| compound | system | functional | remark | core-level Ir 4f7/2 binding energy (from the Fermi level, calibrated to one measured line) [eV] | core-level Ir 4f7/2 binding-energy shift (relative to the substrate's own line) [eV] |
|---|---|---|---|---|---|
| clean Ir(111) | surface Ir atom (bonded to 9 Ir, and to O of the adsorbate; 0.1 Å above the adsorbate-free surface's top heavy atom; one of 6 alike) beside reacted O3 (split into O2 (on Ir) and O (on Ir)), coverage 0.98 per nm² | RPBE ΔSCF on r²SCAN+rVV10 geometries | other products may be lower | 60.58 | -0.22 |